| formula | symmetry | system | method | surface energy [J m-2] |
|---|---|---|---|---|
| D019 WIr3 | P63/mmc | (0001) surface | r²SCAN | 2.78 |
| NiSnB₂O₆ | R3̄ | (0001) face | r²SCAN | 1.13 |
| SrCa7Zn8O16 | Cm | (010) surface | r²SCAN | 1.47 |
| BiTlP₂S₆ | P2₁ | (101) face | r2SCAN+rVV10 | 0.27 |